Calculated properties

We ran r2SCAN on Ta5Nb intermetallic [Cmmm, #65] and found that its elastic constant C44 is 62.0 GPa, its elastic constant C55 is 63.9 GPa and its elastic constant C66 is 58.1 GPa.

When TiNbO4 (titanium niobium oxide) [P2_1/c, #14] is calculated with r²SCAN+U, the modulus of rigidity (G) is 97.8 GPa, the modulus of elasticity in tension is 254 GPa, the Poisson's ratio ν is 0.30, the theoretical density is 4.96 g/cm3, the incompressibility K is 212 GPa and the universal elastic anisotropy index is 1.4.

When Ca13Mg2 [P-1] is calculated with r2SCAN, the Vzz at the Mg nucleus is -0.17 ×10²¹ V/m², the asymmetry parameter η of the Mg EFG tensor is 0.15, the absolute value of the nuclear quadrupole coupling constant of magnesium is 0.804 MHz and the highest Mg NQR frequency is 0.240 MHz.

We ran r2SCAN on ZrPd4Sb (zirconium palladium antimonide) [Cmmm, #65] and found that its unscreened plasma frequency is 4.45 eV, its √⟨v_F²⟩ is 5.83 ×10⁵ m/s, its product of resistivity and mean free path is 15.5 ×10⁻¹⁶ Ω m², its minimum plasma frequency is 3.95 eV, its Drude plasma energy (maximum over directions) is 4.83 eV and its ρλ along the most favorable axis is 13.5 ×10⁻¹⁶ Ω m².